Computed values

| compound | symmetry | theory | average volume per atom [Å^3/atom] |
|---|---|---|---|
| titanium hydride TiH3 | Fm-3m | PBE | 5.6 |